DFT results

SiO2(101) (α-cristobalite, 4.9 Cl/nm²), etch step (*O)SiCl3 + HCl(g) + H2O(g) → *OH + H2O(g) + SiCl4(g) (HCl breaking the last Si-O back bond, with H2O as the proton's relay; once the site has reacted with 2 HCl), 1.63 nm² slab model
functional: HSE06-D3(BJ)//r2SCAN+rVV10
calculated pre-reaction bandgap of the thin slab with surface states: 7.47 eV
highest occupied level of the slab relative to the vacuum level before reaction: -8.94 eV
E_LUMO − E_vac of the slab before reaction: -1.47 eV
calculated thin-slab band gap including surface states after the reaction step and removal of any gaseous product: 7.73 eV
highest occupied eigenvalue of the reacted slab, referenced to the vacuum level, with no gas-phase products present: -9.24 eV
slab LUMO energy vs. vacuum after reaction, with any gas-phase product removed: -1.51 eV

Si(100)-(2×1), with one H on each dimer atom, etch step (*Si)SiI3 + I2(g) → *SiI + SiI4(g) (I2 breaking the last Si-Si back bond; once the site has reacted with 2 HI), 1.18 nm² cell
functional: HSE06-D3(BJ)//r2SCAN+rVV10
remark: its k-points omit Γ, so the gap may be too wide
calculated pre-reaction bandgap of the thin slab with surface states: 2.22 eV
highest occupied level of the slab relative to the vacuum level before reaction: -5.78 eV
E_LUMO − E_vac of the slab before reaction: -3.56 eV

fluorine-terminated germanium (110) with one Ge-F bond per top-layer atom, etch step (*Ge)(*GeF)2GeF + HCl(g) → (*Ge)(*GeF)GeClF + *GeHF (HCl breaking the Ge-Ge chain bond), 1.36 nm² slab model
functional: HSE06-D3(BJ)//r2SCAN+rVV10
remark: its k-points omit Γ, so the gap may be too wide
calculated pre-reaction bandgap of the thin slab with surface states: 2.43 eV
highest occupied level of the slab relative to the vacuum level before reaction: -7.84 eV
E_LUMO − E_vac of the slab before reaction: -5.41 eV
calculated E_g of the thin slab at the TS, surface states included: 1.80 eV
calculated HOMO–LUMO gap of the thin slab with the reaction products adsorbed, including surface states: 2.33 eV